First-principles data

crystal & functional & C-C distance in the transition state (breaking bond) [Å] & magnitude of the transition state's imaginary frequency (rigid slab) [cm-1] & net Bader charge on the adsorbate in the transition state [e] & zero-point correction to the forward barrier [eV] \\
\hline
the reaction CHCHCCO* → CHCHC* + CO* on Rh(100) & rev-vdW-DF2 & 1.92 & 454 & -0.61 & -0.05 \\
CH$_2$C(ads) → CH$_2$(ads) + C(ads) on mixed-terminated (Co/Si) CoSi$_2$(110) & rev-vdW-DF2 & 2.04 & 271 & -2.07 & -0.07 \\